Simulation summary

GFN1-xTB (tight binding) gives Ag$_2$SeI$_4$ (space group I4/m) a volume of 33.7 Å³/atom.
r2SCAN gives YIn$_2$GaN$_4$ (space group P$\bar{4}$2m) an energy of formation of -0.55 eV/atom.